Calculated properties

compound  symmetry  case  functional  remark  result
Ga1 In2 Sb3  No. 44  -  PW91  without LO-TO splitting  highest Γ-point phonon frequency 195 cm-1
Mo1 S10 Ta4  No. 8  isolated sheet, 2L  PBE+D3(BJ)  -  average nearest-neighbor distance ⟨dNN⟩ 2.445 angstrom; height difference Δz between the highest and lowest atoms 9.137 angstrom; mean layer spacing 5.958 angstrom
CdSnP2 (cadmium tin phosphide)  No. 160  (11-20) facet, 4.2 Å thick  PET-OMAD-S (machine-learned potential)  -  γ_surf 0.50 J/m²
ScHf3  P63/mmc  Y substituting for Sc, 1 in 6  GGA-PBE  -  electronic density of states near the Fermi level (within about 0.4 eV) 0.928 states/eV per atom